Task: estimate the r2SCAN+rVV10 result for the reaction Ge-O-H* + Ti(OMe)4 → Ge-O-Ti(OMe)3* + MeOH (next cycle's ligand exchange; following O-H* + GeCl4 → O-GeCl3* + HCl and then O-GeCl3* + H2O → O-GeCl2(OH)* + HCl and then O-GeCl2(OH)* + H2O → O-GeCl(OH)2* + HCl and then O-GeCl(OH)2* + H2O → O-Ge(OH)3* + HCl; the grafted Ge is bonded to one O of the surface) on (101) surface of α-cristobalite SiO2 with 4.9 Q³ silanols per nm² (1.63 nm² cell) (remark: not checked against measurements).
Answer: energy change on reactant adsorption (adsorbed minus separated) -1.59 eV, energy of reaction ΔE_r (reactants and products both separated) -0.74 eV, overall reaction energy at the most favourable site found (isolated reactants → isolated products) -0.83 eV, energy of reaction with all products still adsorbed, relative to the isolated reactants -1.51 eV and E_des of the gas-phase product 0.77 eV